Pt2ZnAl (space group P4/mmm), (111) surface, sites: 2 by the study of adsorption in the RPA (on RPBE's orbitals and structures) → energy of H on one atom less that at its best other site, in the RPA -0.03 eV, energy of CO on one atom less that at its best other site, in the RPA -0.28 eV
Ni3Ga2GeSi3 (space group Cm), (011) surface by the study of adsorption in the RPA (on RPBE's orbitals and structures) → energy of H on one atom less that at its best other site, in the RPA 0.00 eV